Task: estimate the r2SCAN result for Ca2RuRhGe2 (P-4m2).
Answer: field gradient Vzz (Ca) -0.96 ×10²¹ V/m², field gradient's asymmetry (Ca) 0.22, quadrupole coupling size (Ca) 0.945 MHz, highest NQR line (Ca) 0.202 MHz, field gradient Vzz (Ru) 3.33 ×10²¹ V/m² and field gradient's asymmetry (Ru) 0.00